Within PET-OMAD-S (machine-learned potential), BaPtZn₃ (space group I4mm) is found to have a K0 of 61 GPa.
Hf₃N (space group R3̄c) was studied in PET-OMAD-S (machine-learned potential), where its K0 equals 142 GPa.
Within DFT-PBEsol, LiSnAs (space group R3̄m) is found to have a K0 of 44 GPa.
Within PET-OMAD-S (machine-learned potential), Hf4NbW3C6 (space group P1) is found to have a K0 of 217 GPa.
PtCo3Rh2Al6 (space group Amm2) was studied in PET-OMat-S (machine-learned potential), where its K0 equals 176 GPa.
Within DFT-r2SCAN, V₂ZnHg₃Ga₂ (space group Fmmm) is found to have a K0 of 118 GPa.
potassium hexafluoroiridate(V) (space group R3̄m) was studied in DFT-PBEsol, where its K0 equals 17 GPa.
Within DFT-r2SCAN, LuCuSrSe₃ (space group Cmcm) is found to have a K0 of 54 GPa.
SrZnIn₃ (space group Fmm2) was studied in DFT-PBEsol, where its K0 equals 47 GPa.
As measured, GeS2 (amorphous) has a bulk modulus of 13.5 GPa. Within MACE-MPA-0+D3(BJ) (machine-learned potential), germanium disulfide (space group P4₂/nmc) is found to have a K0 of 18 GPa.
Within PET-OMat-S (machine-learned potential), Pt₃Ni₄ (space group R3̄m) is found to have a K0 of 216 GPa.
Within PBEsol0, KAgZrF₆ (space group P312) is found to have a K0 of 22 GPa.
Within rVV10, Sr₂ZnO₂I₂ (space group I4/mmm) is found to have a K0 of 36 GPa.
In experiments on ZnSiO3 (high-pressure P21/c clinopyroxene), the bulk modulus is 68 GPa (K0 of high-pressure phase). zinc metasilicate (space group Pnma) was studied in MACE-MPA-0 (machine-learned potential), where its K0 equals 233 GPa.
Within PET-OMat-S (machine-learned potential), CaYZn₄ (space group Immm) is found to have a K0 of 51 GPa.
Within PET-MAD-S 1.6 (machine-learned potential), Sc₅Cu₄Al (space group P4/mmm) is found to have a K0 of 82 GPa.
Within PET-OMAD-S (machine-learned potential), Al₄B₂As₃Sb₃ (space group Cm) is found to have a K0 of 70 GPa.
Ba₂AuP (space group R3̄m) was studied in DFT-PBEsol, where its K0 equals 30 GPa.
Sc6IrAs2 (space group P-62m) was studied in DFT-PBEsol, where its K0 equals 94 GPa.
TiCu8 (space group I4/mmm) was studied in PET-OMAD-S (machine-learned potential), where its K0 equals 152 GPa.
Within DFT-PBEsol, TiVMo₂Pd₂ (space group Imma) is found to have a K0 of 214 GPa.
Within PET-MAD-S 1.6 (machine-learned potential), Hg₄Po₃Te (space group Pm3̄m) is found to have a K0 of 47 GPa.
Within SevenNet-0 (machine-learned potential), Mg₅Pd (space group P4/mmm) is found to have a K0 of 48 GPa.
Within DFT-HSE06, YRu₂Zn₂C (space group P4/mmm) is found to have a K0 of 170 GPa.
Within MACE-MPA-0 (machine-learned potential), Mg₂CdHgSe₄ (space group I4̄2m) is found to have a K0 of 41 GPa.
Within MACE-MPA-0 (machine-learned potential), V₅W₃ (space group Cmmm) is found to have a K0 of 253 GPa.
Within DFT-r2SCAN, Ba₂PbF₆ (space group Immm) is found to have a K0 of 67 GPa.
Within DFT-PBEsol, Ti3MoC3N (space group R3m) is found to have a K0 of 299 GPa.
Within DFT-PBEsol, PbBiAsO₅ (space group P1̄) is found to have a K0 of 31 GPa.
LiGe2As3 (space group Imm2) was studied in DFT-r2SCAN, where its K0 equals 49 GPa.
Within DFT-PBEsol, Mn₃Zn₂Ga₂ (space group C2/m) is found to have a K0 of 112 GPa.
Within DFT-r2SCAN, Zr₂FeIn (space group P4/mmm) (remark: doubtful: it relaxed to a cell whose proportions differ from the given one's by over 8%) is found to have a K0 of 107 GPa.